DFT results

ScAuGe (P63mc)
functional: PBE+SOC
remark: doubtful
density of states within about 0.2 eV of the Fermi level: 0.173 states/eV per atom

In3AsSb2 (Cc), ordered, space group P1, 56% unlike pairs
functional: SevenNet-l3i5 (machine-learned potential)
energy of formation: -0.15 eV per atom

Sr2AlNbO6 (P4/mmm), (100) biaxial strain, ε = -1%
functional: rSCAN
remark: doubtful
mean electron mass: 0.42 electron masses

TiMoC2 (P4/mmm), on the lattice of TiZrC2
functional: DFT (PBEsol)
elastic Debye temperature: 707.7 K